First-principles data

hydroxylated α-cristobalite SiO₂(101) (single silanols, 4.9 OH/nm²), C atom (in C2H7O3Si; bonded to 3 H and Si; one of 2 alike) of the adsorbed product of the step O-SiHMe2* + O3 → O-SiMe2(OOOH)* (earlier: SiH2Me2 binds at O-H and loses H as H2), coverage 0.61 × 10¹⁴ cm⁻²; r²SCAN ΔSCF on r²SCAN+rVV10 geometries (remark: not checked against measurements; the product may have lower forms); core-level C 1s binding-energy shift (relative to C bonded to 3 H and Si in gaseous SiH2Me2): -0.43 eV; initial-state part of the C 1s shift (relative to C bonded to 3 H and Si in gaseous SiH2Me2): 0.32 eV; final-state (screening) part of the C 1s shift (relative to C bonded to 3 H and Si in gaseous SiH2Me2): -0.75 eV
hydroxylated monoclinic HfO2(001), with 7.6 bridging OH per nm², C atom (in C4HF6; bonded to H, F and 2 C) of reacted hexafluorobutadiene (turned into C4HF6 (with H from the slab, on Hf and O)), coverage 0.95 per nm²; HSE06 ΔSCF on r²SCAN+rVV10 geometries (remark: not checked against measurements; other products may be lower); C 1s core-level shift (CLS) vs. C bonded to 2 C and F in gas-phase C₄F₆: -1.13 eV
OH-terminated amorphous Al₂O₃ (7.2 OH nm⁻²), C atom (in a molecule with no bond to the surface; bonded to 2 H and 2 C; one of 2 alike) of intact adsorbed (benzene)(1,3-cyclohexadiene)ruthenium, coverage 0.90 × 10¹⁴ cm⁻²; r²SCAN ΔSCF on r²SCAN+rVV10 geometries (remark: not checked against measurements; one small patch, and a learned potential made the glass; the surface is metastable, as it has a lower form); core-level C 1s binding-energy shift (relative to C bonded to 2 H and 2 C in gaseous Ru(C6H6)(chd)): -0.45 eV; initial-state part of the C 1s shift (relative to C bonded to 2 H and 2 C in gaseous Ru(C6H6)(chd)): 0.21 eV; final-state (screening) part of the C 1s shift (relative to C bonded to 2 H and 2 C in gaseous Ru(C6H6)(chd)): -0.66 eV